| compound | space group | case | functional | result |
|---|---|---|---|---|
| Cs2NiF5 | P4/mmm | -2.4% uniaxial strain along [001] | DFT-PBEsol | atomic volume 20.2 Å^3/atom |
| Sr2NiAl | #160 | - | OFR2 | D(E) averaged from about 0.2 eV below to about 0.2 eV above EF 0.865 states/eV per atom; average Fermi velocity 3.720 10⁵ m/s |
| KAl2NbO6 | #146 | - | MACE-MPA-0 (machine-learned potential) | incompressibility 118 GPa |
| eta-Ti3N2 | - | at 5 GPa | HSE12 | D(E) averaged from about 0.2 eV below to about 0.2 eV above EF 0.216 states/eV per atom |
| LaYSbTe | #160 | - | MACE-MPA-0 (machine-learned potential) | min. optical phonon freq. at Γ (imag. as negative) 96.62 1/cm |
| Sn3S3Se2Te | #146 | - | optB88-vdW | atomic volume 26.6 Å^3/atom |
| Ni3Ag | #221 | on the lattice of Ni3In | PBEsol+DMFT | largest persistent d-electron local moment in the paramagnet 0.451 μB; highest instantaneous on-site magnetic moment of the d electrons 1.028 μB; effective mass enhancement 3.113 |
| B11 TiAg | P4/nmm | - | PBEsol+SOC | D(E) averaged from about 0.2 eV below to about 0.2 eV above EF 0.491 states/eV per atom |